Simulation summary

| Formula | Space group | Case | Functional | Result |
|---|---|---|---|---|
| ScIn2GaO6 | P-6m2 | (11-20) surface, 5.1 Å film | PBE | electron affinity 4.18 eV |
| Nb5Si3 | P63/mcm | neutral H interstitial, 32-atom cell | PBE | largest shift of a host atom 0.038 Å |
| Pt2Si | I4/mmm | (100) surface, 9.9 Å film | WC | density of states within about 0.2 eV of the Fermi level 0.440 states/eV per atom |
| sulvanite Cu$_3$NbSe$_4$ | - | Mo dopant on a Nb site, 1 in every 4 substituted | PBEsol | net spin moment of the cell 0.998 μB; largest spin moment on one atom 0.527 μB |